At the r2SCAN+D3(BJ)-ATM level, Hf2Zr2Ta3NbSn4 in C2 (remark: doubtful: the cell and its end members may not have kept one structure) shows an energy of mixing from HfZrNb2Sn2 and HfZrTa2Sn2 in the I4mm structure of 0.272 meV/atom.